Simulation summary

Task: estimate the optB86b-vdW result for Ni6 Sn1 Sr2 in C2/m, monoclinic.
Answer: calculated band gap 0.00 eV

Q: What does HSE06 hybrid DFT give for SrWO4 in P2/c?
A: The calculated band gap is 4.71 eV.

Q: What does r2SCAN meta-GGA give for the (100) surface of IrAgGe2 in Pmn21 (5.5 Å film)?
A: The calculated band gap is 0.00 eV.

Task: estimate the MS2 result for L12 TiIr3 in Pm-3m.
Answer: calculated band gap 0.00 eV